Q: What does r2SCAN on r2SCAN+rVV10 geometries give for a surface Ti atom (bonded to 5 O, and to O of the adsorbate; 1.5 Å below the adsorbate-free surface's top heavy atom) beside intact adsorbed BuPO3H2 on hydroxylated anatase TiO2(001) surface (4.7 terminal OH/nm²) (θ = 0.78 nm⁻²) (remark: the real surface's full reconstruction is left out)?
A: The Bader charge of Ti (ground state) is 2.37 e and the Bader charge of Ti (with the core hole, counting its charge) is 2.16 e.

Q: What does r2SCAN on r2SCAN+rVV10 geometries give for a surface Ti atom (bonded to 5 N, and to Zn of the adsorbate; 0.1 Å below the adsorbate-free surface's top heavy atom) beside the adsorbed product of the step ZnEt* → Zn* + Et* (earlier: ZnEt2 dissociates at its bond to Et) on pristine TiN(100) (θ = 0.86 nm⁻²) (remark: the product may have lower forms)?
A: The Bader charge of Ti (ground state) is 1.78 e and the Bader charge of Ti (with the core hole, counting its charge) is 1.40 e.

Task: estimate the r²SCAN result for Al on Hf's site next to Ti on Hf's site in monoclinic HfO2 in P21/c (charge -1, atom: Ti with 7 O at 1.89 to 2.32 Å, part of the defect).
Answer: Bader charge of Ti (ground state) 2.31 e